Calculated properties

Cs3Ag2Cl3Br2 (Fmmm), Se substitutional on Cl (next to 6 Cs), substituted fraction x = 1/9 / r²SCAN+rVV10 (remark: doubtful: the run may have ended in a false, metastable or unconverged electronic or spin state) / calculated largest energy gap near the Fermi level 1.812 eV / calculated occupied-unoccupied gap 0.461 eV
Zr2FePt9 (P4/mmm) / DFT (r2SCAN) (remark: not the ground state) / density of states N(E) averaged over approximately EF ± 0.4 eV 0.480 states/eV per atom / spin polarization near EF -25.38 % / maximum site-projected spin moment 3.706 μB
Ag7Cu2 (C2/m), neutral Ag monovacancy (site 4 of 4), 27-atom supercell, Cu-rich conditions / DFT (LDA) (remark: doubtful: it includes the strain energy of another functional's geometry) / E_f 1.5 eV
Ir4Pt2AlCo5 (I4/mmm) / DFT (r2SCAN) (remark: doubtful) / ΔHf -0.1 eV/atom
Nb3IrPt2 (P4/mmm) / vdW-DF-C09 / calculated band gap 0.0 eV
RbNiBr3 (P63/mmc) / hybrid DFT (HSE06) (remark: not the ground state) / a-axis lattice constant 7.461 Å / cell parameter along the c axis 6.306 Å / density ρ 4.194 g/cc / nearest-neighbor distance averaged over all atoms 2.799 Å / min. internuclear distance 2.566 Å; vs experiment: a = 7.268, c = 6.208 Å (2H-BaNiO3 type)
NbRhCoGa (F-43m), (110) surface, 6.4 Å film / DFT (r2SCAN) / density of states N(E) averaged over approximately EF ± 0.2 eV 0.547 states/eV per atom / spin polarization near EF -0.37 % / maximum site-projected spin moment 1.353 μB
K2NiF4-type Sr2TiO4, (100) facet, 3.9-Å-thick slab / r²SCAN+SOC / surface energy 0.9 J/m^2